First-principles data

Formula  Symmetry  System  Method  Remark  Result
CrMoCN  P3m1  -  SevenNet-l3i5 (machine-learned potential)  -  volume 9.7 Å³/atom
TaNbW2S2O6  Cm  -  PBEsol  -  formation energy -1.78 eV/atom
anti-CdCl2-type Cs2O  R-3m  (11-20) surface, 6.2 Å film  r2SCAN  -  mean distance to the nearest neighbour 2.658 Å; distance between the film's outermost nuclei 4.407 Å; shortest distance between two atoms 2.578 Å
Sc3GaBAl3N8  Pm  -  LDA  doubtful: it includes the strain energy of another functional's geometry  energy of mixing from Sc3Ga2Al3N8 and Sc3B2Al3N8 in the Pm structure 36.16 meV/atom